Simulation summary

Y2AlGaW2O12 (P-3) by PET-OMAD-S (machine-learned potential) (remark: without LO-TO splitting) → highest Γ-point phonon frequency 892 cm⁻¹